the reaction CH3N* → CH3* + N* on Al-terminated γ-TiAl(110)
functional: optB88-vdW//rev-vdW-DF2
remark: the same calculation in rev-vdW-DF2 missed its lab check
barrier height from the adsorbed reactant to the transition state: 1.04 eV